Computed values

| Crystal | Case | Functional | Remark | Result |
|---|---|---|---|---|
| bare (100)-oriented TiN surface | ordered monolayer of the phosphonic acid C8H19O3P (R-PO(OH)2 → RPO3* + H2, R = octyl), 4.48 molecules/nm², 2 per cell | optB88-vdW on rev-vdW-DF2 geometries | not checked against measurements | reaction energy per molecule relative to the uncoated surface and gas-phase molecules (negative = favorable) -3.72 eV |
| bare (111)-oriented Cu2O surface | ordered monolayer of the alcohol C4H10O (R-OH → RO* + H*, R = butyl, H* on a surface anion), 3.23 molecules/nm², 1 per cell | rev-vdW-DF2 | not checked against measurements; a non-stoichiometric surface may be more stable; protons moved, so the layer isn't quite the equation's product; includes a rearrangement of the surface | reaction energy per molecule relative to the uncoated surface and gas-phase molecules (negative = favorable) -1.47 eV; reaction energy per unit area relative to the uncoated surface and gas-phase molecules (negative = favorable) -4.7 eV/nm² |